* Au₄In₃Sb₃(112̄0) [P3m1], 4.6 Å film: BEEF-vdW density of states within about 0.2 eV of the Fermi level 0.487 states/eV per atom
* Sc4Co [I4/m]: GAM density of states within about 0.2 eV of the Fermi level 1.292 states/eV per atom